Q: What does PBE give for monoclinic TlTi<sub>5</sub>Se<sub>8</sub> in #12 (at a pressure of 1 GPa)?
A: The DOS near E<sub>F</sub> (about ±0.4 eV) is 0.702 states/eV per atom.

Task: estimate the PBEsol result for monoclinic HfWO<sub>4</sub> in #7 (shear strain of +1.2% between the [001] and [010] directions).
Answer: DOS near E<sub>F</sub> (about ±0.4 eV) 0.336 states/eV per atom, E<sub>strained</sub> − E<sub>unstrained</sub> 0.634 meV/atom and shear stress 1.563 GPa

Task: estimate the GFN1-xTB (tight binding) result for monoclinic Si<sub>3</sub>CGe<sub>2</sub> in #8 (+1% isotropic strain within the (010) plane).
Answer: DOS near E<sub>F</sub> (about ±0.4 eV) 0.137 states/eV per atom, E<sub>strained</sub> − E<sub>unstrained</sub> 2.313 meV/atom and half-trace of the in-plane stress tensor (compression negative) 1.974 GPa

Task: estimate the WC result for orthorhombic TaW<sub>3</sub>Si<sub>8</sub> in #65 (remark: doubtful: the k-mesh, or the interpolation on it, may be too coarse).
Answer: DOS near E<sub>F</sub> (about ±0.4 eV) 0.234 states/eV per atom

Task: estimate the LDA result for trigonal Pt<sub>2</sub>HgSe<sub>3</sub> in #164.
Answer: DOS near E<sub>F</sub> (about ±0.4 eV) 0.174 states/eV per atom

Task: estimate the r2SCAN result for orthorhombic Mn<sub>2</sub>CoNi in #47 (+2.4% isotropic strain within the (010) plane) (remark: doubtful: the average over energy may be far from the value at the Fermi level itself, and can even change the other way).
Answer: DOS near E<sub>F</sub> (about ±0.4 eV) 0.760 states/eV per atom and spin polarisation of the electronic states near the Fermi level -40.50 %

Q: What does LDA give for MnP-type palladium monosilicide?
A: The DOS near E<sub>F</sub> (about ±0.4 eV) is 0.265 states/eV per atom.

Q: What does RPBE give for Nb3ReS8 in P-6m2 (pressure: 1.5 GPa)?
A: The DOS near E<sub>F</sub> (about ±0.4 eV) is 0.662 states/eV per atom.

Task: estimate the PBE result for cubic ScHfCo<sub>2</sub> in #221.
Answer: DOS near E<sub>F</sub> (about ±0.4 eV) 0.541 states/eV per atom, spin polarisation of the electronic states near the Fermi level 24.11 %, largest local spin magnetic moment μ<sub>spin</sub> 0.837 Bohr magnetons and total-energy difference E − E(ordered Fm-3m) -6.655 meV/atom

Q: What does TPSS give for orthorhombic ZrTaTi<sub>6</sub>Si<sub>8</sub> in #25?
A: The DOS near E<sub>F</sub> (about ±0.4 eV) is 0.587 states/eV per atom.

Q: What does revTPSS give for monoclinic Hf<sub>2</sub>TiN<sub>3</sub> in #12?
A: The DOS near E<sub>F</sub> (about ±0.4 eV) is 0.339 states/eV per atom.

Task: estimate the rSCAN result for IrCo2 in Immm.
Answer: DOS near E<sub>F</sub> (about ±0.4 eV) 1.184 states/eV per atom and largest local spin magnetic moment μ<sub>spin</sub> 1.924 Bohr magnetons